Simulation summary

When O-site N (NO) in wurtzite BeO (neutral defect, S = 1/2, concentration 1 × 10²⁰ cm⁻³, directionally averaged) is calculated with PBEsol (partly with r2SCAN force constants) + T-matrix and Boltzmann transport (remark: the same calculation in r2SCAN missed its lab check; leaves out scattering by the defect's spin or reorientation), the κph at T = 200 K is 252 W/(m K), the κph at T = 400 K is 152 W/(m K) and the κph at T = 600 K is 105 W/(m K). We ran HSE06 hybrid DFT on Ag1 Li1 (space group I4₁/amd, tetragonal) (r²SCAN geometry) (remark: the lattice has imaginary phonons at 295 K in one or more functionals) and found that its Fermi velocity averaged over the Fermi surface is 11.3 ×10⁵ m/s. We ran r2SCAN+rVV10//rev-vdW-DF2 on the reaction CH3CCC(CH3)O* → CH3CCCCH3* + O* on Al-terminated RuAl(100) (remark: the same calculation in rev-vdW-DF2 missed its lab check) and found that its activation energy from the adsorbed reactant is 0.95 eV and its transition-state energy referenced to the vapor-phase reactant is -1.97 eV. We ran HSE06 on r2SCAN+rVV10 geometries on gadolinium-doped ZrO₂ in the polar Pca2_1 phase, Gd on 12.5% of cation sites with compensating V_O on 3.12% of O sites (cell and ions relaxed to zero stress, single Zr₂₈Gd₄O₆₂ SQS cell) (remark: not checked against measurements; a more distorted form of the stress-free polar phase is lower; 4f levels left out) and found that its calculated band-gap energy (counting any defect levels) is 5.01 eV. We ran PBEsol on r2SCAN+rVV10 geometries on a free-standing (001) slab of antipolar orthorhombic (Pbca) HfO₂ with 6 cation layers (clean slab, indexed to a 10.0 × 5.2 × 5.0 Å bulk cell) (remark: not checked against measurements) and found that its surface formation energy (mean of both faces) is 1.77 J m-2, its relative energy with the bulk monoclinic (P21/c) phase set to zero is 521.2 meV per cation, its energy of the parent bulk crystal relative to the bulk monoclinic (P21/c) phase is 42.3 meV per cation and its size of the vacuum-level shift from one face to the other is 0.00 eV. When the reaction Mo(NMe2)4 → Mo(NMe2)3* + NMe2* (with further changes of bonds; Mo(NMe2)4 = tetrakis(dimethylamido)molybdenum) on wurtzite CoO(0001) with 5.7 bridging OH per nm² (a model of native cobalt oxide) (1.40 nm² supercell) is calculated with HSE06-D3(BJ)//r2SCAN+rVV10 (remark: r2SCAN+rVV10 missed its lab check on barriers; an electron probably moves on adsorption; includes a rearrangement of the surface), the barrier height measured from the adsorbed state is 0.83 eV. We ran r2SCAN meta-GGA on Ge1 Te1 (space group R3m, rhombohedral) (polar rhombohedral structure, in tension along [10-10], other stresses relaxed) (remark: on a k-mesh that may miss the band edges; past the peak, where the crystal may have given way) and found that its calculated band gap at 2.5% tensile strain is 0.56 eV. We ran optB88-vdW//rev-vdW-DF2 on the elementary step C₂H₆* → 2CH₃* on CoSi₂(110) (Co/Si-terminated) (remark: not checked against measurements) and found that its energy change of the surface reaction, each species adsorbed on its own is -0.13 eV. When the aqueous conversion of [Ru(C6H5O3)(H2O)4]²⁺ (octahedral, doublet, ligand bound by 1 carbonyl O and 1 phenolic O) to [Ru(C6H6O3)(OH)(H2O)4]²⁺ (octahedral, doublet, ligand bound by 1 phenolic O, protonated at carbonyl O) (balanced by liquid water; ligand, in any protonation state: maltolate) is calculated with PBE0-D3(BJ)/SMD//B3LYP-D4 with no outer waters (remark: not checked against measurements), the Gibbs energy change under standard-state conditions at 25 °C is 31.8 kJ mol⁻¹. When copper cluster (n = 5) on a bare TiC(100) substrate (lowest-energy structure found, unreacted with the surface) is calculated with RPBE (remark: the same calculation in r2SCAN+rVV10 missed its lab check), the Eb = [n E_adatom/slab − E_cluster/slab − (n − 1) E_slab]/n is 0.64 eV, the adatom detachment energy (one atom, final state an isolated adatom) is 0.77 eV, the formation energy per atom relative to the bulk metal is 0.60 eV, the cohesive energy per atom of the adsorbed cluster, including its bonding to the surface, vs. free atoms (positive = bound) is 2.44 eV and the dissociation energy into adsorbed 3-atom and 2-atom clusters is 1.04 eV. We ran ωB97M-V/SMD//B3LYP-D4 on the aqueous cleavage of the Si-N bond of Si(NH2)2F-NHSiH3 (a cluster model of silicon nitride) by HO2⁻ (keeping its O-O bond) (1 M etchant, 3 more waters treated explicitly, associative channel) (remark: this method missed its lab check; the change with temperature is unreliable; probably overstates the barrier, as another protonated group would leave first; ωB97M-V's Si-N barriers are far below those from measured etch rates) and found that its Gibbs free energy of activation ΔG‡ at 80 °C for the greatest climb from the reactants or any previously reached minimum (whether or not on the path) is 46.9 kJ mol⁻¹ and its log10 of the pseudo-first-order Eyring rate constant per bond in s⁻¹ at 80 °C and 1 mol/L etchant is 5.9. When an In atom (neighbours O at 2.07, 2.15, 2.17, 2.20, 2.28 and 2.30 Å; nearest metal Zn at 2.90 Å; 3.91 Å from the defect) at interstitial H (charge 0; as H on metal; nearest metals Zn at 1.6 Å, Zn at 1.8 Å, Zn at 2.4 Å, Zn at 3.2 Å and Zn at 3.3 Å) in amorphous phase of In-Ga-Zn-O with 5:1:6 cation stoichiometry is calculated with HSE06 on r2SCAN geometries (remark: a learned potential made the glass; the structure isn't a minimum in HSE06; this method's Ga and In couplings were 30 to 70% too small in two measured radicals; the isotropic part lacks core polarization; this form is never the stable one in HSE06), the isotropic part of the ¹¹⁵In hyperfine tensor is -48.7 MHz, the A_min(¹¹⁵In) (hyperfine principal value of smallest magnitude) is -48.3 MHz, the principal value of A(¹¹⁵In) with the second-largest magnitude is -48.7 MHz and the largest-magnitude principal value of the ¹¹⁵In hyperfine tensor is -49.1 MHz. We ran r2SCAN+rVV10 on the reaction [C5H7O2]* + Ru(EtCp)(dmpd) → dmpd* + [C5H7O2]Ru(EtCp) (Ru(EtCp)(dmpd) = (2,4-dimethylpentadienyl)(ethylcyclopentadienyl)ruthenium) at a full inhibitor layer of acetylacetone (enol) (bound by Hacac + NH2* → C5H7O2* + NH3; 3.4 per nm²) on NH₂/NH-terminated amorphous Si₃N₄ (4.3 NH₂/nm², 4.3 NH/nm²) (1.16 nm² supercell) (remark: not checked against measurements; a structure isn't fully relaxed; from a constrained structure, not a true saddle; its edge-sharing tetrahedra may be unusually reactive; one patch of a glass that a learned potential made; the slab has a lower form) and found that its ΔETS (vs. separated reactants) is 7.51 eV and its barrier height measured from the adsorbed state is 8.26 eV. When an isolated Ir atom adsorbed on the clean α-Al₂O₃(0001) surface (not reacted with the substrate) is calculated with r2SCAN+rVV10 (remark: this method missed its lab check), the binding energy relative to the free atom (positive = bound) is 2.21 eV. When HfO₂:Gd,Si (P21/c monoclinic), Gd on 12.5% and Si on 6.25% of cation sites, compensating vacancies on 3.12% of O sites (cell and ions relaxed to zero stress, single Hf₂₆Gd₄Si₂O₆₂ SQS cell) is calculated with r2SCAN+rVV10, the average effective coordination number of O is 3.0 and the average bond distance of O to its bonded neighbors is 2.065 Å. When the N-N pair (interstitial N) in Ru (space group P63/mmc) (96-site supercell, 3.54 Å apart, sharing 1 host neighbour, each N beside 6 Ru) is calculated with r2SCAN meta-GGA, the V_rel(pair) − ΣV_rel(isolated defects) is 0.1 Å³, the largest displacement among the host lattice atoms is 0.15 Å, the N Bader charge is -1.09 e and the minimum N-Ru distance is 1.98 Å. We ran LAK on r2SCAN geometries on a Ga atom (bonded to 5 O at 1.83 to 2.04 Å) in underdense amorphous InGaZnO₄ of density 5.53 g/cm³ (undefected host, quenched structure no. 7) (remark: such values missed their lab check; a learned potential made the glass) and found that its ⁷¹Ga NMR quadrupolar coupling parameter C_Q is 13.7 MHz. We ran DFT-LDA on SrZrO₃ with the perovskite structure (coherent (110) layer, biaxial misfit strain um = +2%, single Pnma domain, pseudo-cubic axes ordered a ≤ b, strain-clamped response at 0 K) (remark: not checked against measurements) and found that its large-signal out-of-plane permittivity over ±1 MV/cm is 33.6, its induced polarization along the film normal at E = 1 MV/cm is 2.89 μC cm⁻² and its energy stored per unit volume at a through-thickness field of 1 MV/cm is 1.46 J/cm³. We ran PBE0-D3(BJ)/SMD//B3LYP-D4 with no outer waters on the reaction [TaF₅(OH)]⁻ + HF ⇌ [TaF₆]⁻ + H₂O in aqueous solution (remark: not checked against measurements, and ωB97M-V/SMD's mean absolute error on binding constants is 8.1 log units) and found that its decadic logarithm of Keq at 25 °C is 7.3. When Si self-interstitial at the Si-core basal 90° Shockley partial in C1 Si1 (space group P6₃mc, hexagonal) (4H polytype, Burgers vector 1/3⟨1-100⟩, line along ⟨11-20⟩, glide plane (0001), core structure: glide set, with the double-period reconstruction, one defect per 12.3 Å of line) is calculated with r2SCAN meta-GGA (remark: this method missed its lab check in Si), the defect–dislocation binding energy at midgap EF, q = +1 at the core and q = +2 in the bulk, positive for attraction is 4.29 eV, the Eb to the dislocation (q = +2, Eb > 0 attractive) is 3.92 eV, the Eb to the dislocation (q = +1, Eb > 0 attractive) is 5.10 eV and the Eb to the dislocation (q = 0, Eb > 0 attractive) is 4.96 eV. When the gas-phase dissociation SnMe3(NMe2) → SnMe2(NMe2) + CH3 is calculated with PBE0-D3(BJ)//ωB97X-D3(BJ) (remark: not checked against measurements), the BDE at 0 K is 2.69 eV. We ran ωB97M-V//ωB97X-D3(BJ) on the gas-phase dissociation Ta(OEt)4 → Ta(OEt)3 + OEt (remark: not checked against measurements; a structure keeps a stray imaginary mode) and found that its BDE at 0 K is 3.72 eV. When a freestanding Hf₀.₅Zr₀.₅O₂ membrane with (112) faces and 6 cation layers, derived from the tetragonal P42/nmc polymorph (Miller indices referred to a 3.6 × 3.6 × 5.2 Å cell, alternating Hf and Zr planes, clean surface) is calculated with HSE06 on r2SCAN+rVV10 geometries (remark: not checked against measurements), the energy of the parent bulk crystal relative to the bulk monoclinic (P21/c) phase is 124.8 meV per cation. When cyclo[CH₂CH₂CH₂CHCHCH]* → chd* + H* on Mo(321) (chd: 1,3-cyclohexadiene) is calculated with rev-vdW-DF2, the r(C···H) of the scissile bond in the transition structure is 1.50 Å, the magnitude of the imaginary vibrational wavenumber at the saddle point, slab kept rigid is 806 cm-1, the net adsorbate charge at the transition state from Bader analysis is -0.75 e and the change in forward activation energy on including zero-point energy is -0.13 eV.